Calculated properties

r2SCAN+rVV10 gives CaCo2O4 (No. 6) a heat of formation of -1.90 eV per atom.